First-principles data

We ran r²SCAN shifted to the HSE06 gap on BaPdF5 (P-1, no. 2) and found that its refractive index n at 32° from [100] (λ = 589 nm) is 1.76, its index of refraction at 589 nm along a principal axis tilted 47° from b is 1.80 and its index of refraction at 589 nm for light polarized 30° from the c-axis is 2.84.

We ran r²SCAN+U shifted to the HSE06 gap on FePO4-II and found that its refractive index for 589 nm light polarised parallel to the a-axis is 1.89, its nb(589 nm) is 2.08 and its refractive index nc at 589 nm is 1.95. When FePO4 (heterosite, Pnma) is measured, the refractive index is 1.86 (at 589 nm, least principal value, natural mineral, may contain Mn). When FePO4 (phase not stated) is measured, the refractive index is 1.77 (at 589 nm, greatest principal value).